## HfCrN in P4/nmm, #129, +2% axial strain in the [001] direction
PBEsol results
electronic DOS in a window of about ±0.2 eV centered on the Fermi energy: 0.515 states/eV per atom
E(ε) − E(0): 5.414 meV atom⁻¹
uniaxial tensile stress (negative in compression): 7.570 GPa

## Co3Ni2 in P4/mmm, #123, (110) biaxial strain, ε = +0.75%
PBEsol results
magnetization M: 1.3 μB per atom
experiment: unstrained Co0.6Ni0.4 (alloy, Fm-3m): saturation moment per atom = 1.33 μB

## VCu8 in I4/mmm
PBEsol results
remark: not the ground state
heat of formation: 0.1 eV per atom

## AgCuBrI in P3m1, #156
PET-OMat-S (machine-learned potential) results
heat of formation: -0.4 eV per atom

## H4FeO2Br2 in C2/m
HSE06 results
highest spin moment of any atom: 3.645 Bohr magnetons

## Nb5MoCo4 in P4/mmm
PBEsol results
V/N: 14 Å^3/atom

## TiSi4C5 in R3m, #160
HSE06 results
calculated electronic band gap: 1.8 eV

## Nb2Os3Sn2 in R3m, #160, -1% axial strain in the [0001] direction
PBEsol results
V/N: 17 Å^3/atom

## Re8Ge in I4/mmm, #139
SevenNet-0 (machine-learned potential) results
V/N: 15 Å^3/atom

## Sc2TiP3 in P-3m1, #164
MACE-MPA-0 (machine-learned potential) results
V/N: 17 Å^3/atom

## Zr4P in Pm-3m
PET-OMat-S (machine-learned potential) results
V/N: 24 Å^3/atom

## alpha-In2Te3
r²SCAN+D3(BJ) results
lattice parameter a: 18.64 Å
crystal density: 5.655 g/cm3
average nearest-neighbor distance: 2.826 Å
smallest separation between any indium atom and another atom: 2.737 Å
experiment: a = 18.4 Å (α, ordered sphalerite type); In2Te3 (fcc, F-43m): density = 5.78 g/cm³